Calculated properties

Formula; Symmetry; Method; Remark; net spin moment [μB per atom]
Mn₂SnSiO₆; Pm, monoclinic; r2SCAN+U+rVV10; -; 0.0
MnAl₃N₄; Cm, monoclinic; DFT (r2SCAN); the magnetic order is undecided; 0.0
Zr₂GeN₄; P2₁/m, monoclinic; DFT (r2SCAN); -; 0.0
Mn₇Ge; Imm2, orthorhombic; DFT (r2SCAN); -; 0.0
Ni₃IrO₆; R3, rhombohedral; r2SCAN+U; -; 0.3
V2Ni; I4/mmm; DFT (r2SCAN); -; 0.0
Ga₂Sn₂O₃; P-3, trigonal; r2SCAN+rVV10; -; 0.0
LaNiB; P-1, triclinic; DFT (r2SCAN); -; 0.0
CaSn₃Ta₂O₁₂; P2/c, monoclinic; r2SCAN+rVV10; -; 0.0
LaSc₂NbS₆; P2₁/m, monoclinic; r2SCAN+rVV10; -; 0.0
AuCrF3; P-1; r2SCAN+U; the magnetic order is undecided; 0.0
CaY₂H₆; Immm, orthorhombic; r2SCANh; -; 0.0